HSEsol gives CdInGaGeN4 (I-4) a theoretical band gap of 1.8 eV.
DFT-r2SCAN gives a (11-20) slab of Ni-Ag-Cu-Al compound NiAgCu2Al6 (P3m1) (4.1-Å-thick slab) a surface energy of 1.2 J/m2.
DFT-HSE06 predicts that copper substituting for zinc (site 6 of 8) in Zn8S3Te5 (Pm) (site fraction 1/16) has a substitution energy of 1.3 eV.
DFT-PBEsol predicts that the Cu-Sn compound Cu5Sn (F-43m) has a density of states within about 0.4 eV of the Fermi level of 0.386 states/eV per atom.